compound; case; functional; remark; result
Langmuir–Hinshelwood step Al(N(CH3)2)2* + TaI5* → Al(N(CH3)2)2I* + TaI4* on the Al-terminated Al3Ta(110) slab; -; RPBE//rev-vdW-DF2; this method puts whole depositions too far uphill; energy of reaction with all species adsorbed separately -1.54 eV
gas-phase dissociative ionization e⁻ + InEtCl → InEt⁺ + Cl + 2 e⁻; -; r2SCAN-D4//ωB97X-D3(BJ); not checked against measurements; thermodynamic threshold energy at 0 K 9.92 eV
Al(CH3)2* + MoO2Cl2* → Al(CH3)2Cl* + MoO2Cl* on Mo(111); -; harmonic transition-state theory on optB88-vdW//rev-vdW-DF2; the same calculation in rev-vdW-DF2 missed its lab check on barriers; log10 kb (s⁻¹ per site, unit coverages) at 300 °C 7.2
amorphous Si3N4 with 4.3×10¹⁴ cm⁻² NH2 and 4.3×10¹⁴ cm⁻² NH; "reaction [C5H7O2]* + Hf(NO3)4 → NO3* + [C5H7O2]Hf(NO3)3 at a full inhibitor layer of acetylacetone (enol) (bound by Hacac + NH2* → C5H7O2* + NH3; 3.4 per nm²), 1.16 nm² cell"; HSE06-D3(BJ)//r2SCAN+rVV10; "not checked against measurements; its edge-sharing tetrahedra may be unusually reactive; one patch of a glass that a learned potential made; the slab has a lower form"; "reaction energy from the separated reactants to the adsorbed products -0.37 eV; E(separated products) − E(separated reactants) -0.48 eV"